[DFT (PBEsol)] NbMo2Al8 [C2/m], (100) surface, 13.6 Å film: workfunction = 3.97 eV
[r2SCAN+SOC] NiAuIn2(11-20) slab [P-3m1, trigonal], 6.2 Å slab: workfunction = 4.32 eV